Computed values

According to DFT (r2SCAN), W2IrNiCu2Al2 (P-4m2, #115) has an average volume per atom of 13 Å³ per atom.
According to DFT (PBEsol), La2ZrScGe2 (Immm) (at 8 GPa) has an average volume per atom of 22 Å³ per atom.
At the DFT (r2SCAN) level, Zr3Cu2AuGa3Sn3 (P-1, #2) shows an average volume per atom of 18 Å³ per atom.
According to r²SCAN+SOC, Sr2PtH4 (I4/mmm) has an average volume per atom of 15 Å³ per atom.
According to AM05, ordered Al0.75In0.25Se (Pm-3m, #221) has an average volume per atom of 21 Å³ per atom.
At the r²SCAN+rVV10+SOC level, CaCdBr2 (R-3m, #166) shows an average volume per atom of 35 Å³ per atom.
At the HSE12 level, Cu3Ag (I4/mmm, #139) shows an average volume per atom of 14 Å³ per atom.
At the hybrid DFT (HSE06) level, LaIrGaN (P4/nmm) shows an average volume per atom of 17 Å³ per atom.